HSE06 ΔSCF on r²SCAN+rVV10 geometries predicts that a surface O atom (bonded to Si, and to In of the adsorbate; accepting an H bond from O; 0.4 Å below the adsorbate-free surface's top heavy atom) beside the adsorbed product of the step O-H* + InMe3 → O-InMe2* + CH4 on (101) face of alpha-cristobalite SiO2 carrying 4.9 hydroxyls per square nanometre as single silanols (adsorbate coverage of 0.61 per nm²) (remark: its lab check passed, but had no case like this; the product may have lower forms) has an O 1s BE (vs. E_vac of the adsorbate-free surface, one-point calibration to experiment) of 536.03 eV and an O 1s relative binding energy (substrate line set to zero) of -1.92 eV.